Simulation summary

## BeZnTe₂ (space group Pmn2₁, orthorhombic), -2.4% uniaxial strain parallel to [001]
r²SCAN results
total (electronic + ionic) dielectric constant: 9.4

## Sr₃GeO₄ (space group Amm2, orthorhombic)
SevenNet-0 (machine-learned potential) results
volume: 16.9 Å³/atom

## YCr2Ga2C (space group P4/mmm)
GGA-PBEsol results
remark: without LO-TO splitting
highest-frequency Γ mode without LO–TO splitting: 677 cm-1

## MgCd₂SSe₂ (space group P3m1, trigonal)
LAK results
hole effective mass mh* harmonically averaged over directions: 0.643 mₑ

## CaAl₂Ga₂O₇ (space group P1̄, triclinic)
SCAN+rVV10 results
remark: doubtful: it includes the strain energy of another functional's geometry
formation energy referenced to the C2/c phases of CaGa₄O₇ and CaAl₄O₇: 3.177 meV/atom

## TiVPd₂Si₄ (space group P4/mmm, tetragonal)
LDA (VWN) results
DOS near EF (about ±0.2 eV): 0.599 states/eV per atom

## GaSF (space group R3m, rhombohedral), under 6 GPa
CHGNet 0.3.0+D3(BJ) (machine-learned potential) results
lowest zone-center optical phonon frequency (negative if imaginary): 139.4 cm-1

## AgIn₅ (space group P4/mmm, tetragonal)
r²SCAN results
DOS near EF (about ±0.2 eV): 0.406 states/eV per atom
Drude ħω_p (rms average over x, y and z): 9.385 eV
in-plane Drude plasma frequency: 9.609 eV
free-carrier plasma energy in the c direction: 8.921 eV
direction-averaged ρλ: 7.990 10⁻¹⁶ Ω m²
basal-plane resistivity scaling figure of merit (ρ0λ): 7.624 10⁻¹⁶ Ω m²